Formula & Space group & System & Method & Result \\
\hline
Rb$_2$LiAlH$_6$(110) slab & Fm$\bar{3}$m & slab thickness = 11.3 Å & HSE & calculated band gap 3.19 eV \\
Ca$_3$TaO$_6$ & R$\bar{3}$ & neutral oxygen self-interstitial ($\mathrm{O_{i}}$), 40-atom host supercell & HSE & density of states within about 0.4 eV of the Fermi level 0.390 states/eV per atom \\
Ba2Al3 & P-1 & - & r2SCAN+SOC & density of states within about 0.4 eV of the Fermi level 0.553 states/eV per atom \\
Ag2BrCl3 & Pm & sheet, 5 layers & rVV10 & density of states within about 0.2 eV of the Fermi level 0.783 states/eV per atom \\
Mg$_5$LaY$_2$ & Fmmm & - & OFR2 & density of states within about 0.4 eV of the Fermi level 0.770 states/eV per atom \\
Hf$_6$GaSb$_2$(10$\bar{1}$0) slab & P$\bar{6}$2m & slab thickness = 13.0 Å & GGA-PBEsol & work function 3.91 eV \\
Mg$_3$In$_2$Ge$_3$N$_8$ & P$\bar{4}$ & sodium-on-magnesium substitution (NaMg) (site 1 of 2), 1 in every 6 substituted & HSE & substitution energy 3.26 eV \\
Ti$_3$VO$_6$ & R3 & - & SevenNet-l3i5 (machine-learned potential) & shear modulus (Hill average) 40.24 GPa; Young's modulus (Hill average) 111.7 GPa; highest zone-centre vibration of the computed cell 489.8 cm⁻¹; energy of mixing from V2O3 and Ti2O3 in the R-3c structure -42.21 meV/atom; Poisson's ratio (Hill average) 0.388; longitudinal speed of sound in a polycrystal 6.956 km/s \\
AlGaSeSTe & Cc & - & GGA-PBEsol & volume 26.5 Å³/atom \\
Zn3Al2Sn3N8 & P-4 & Sc substituting for Al (site 2 of 2), 1 in 4 & r²SCAN & lattice constant a 4.686 Å; lattice constant c 9.419 Å; mean distance from the doped site to its 4 nearest neighbours 2.080 Å; change in volume per atom 2.046 % \\
Sc2Cu4AlGa5 & Cmmm & - & r²SCAN & density 6.496 g/cm³; mean distance to the nearest neighbour 2.566 Å; lattice constant a 5.166 Å; lattice constant b 8.888 Å; lattice constant c 8.012 Å; mean distance from Al to its 8 nearest neighbours 2.523 Å \\
Ni2PtAuBi6 & Pm & - & HSE & volume 23.8 Å³/atom \\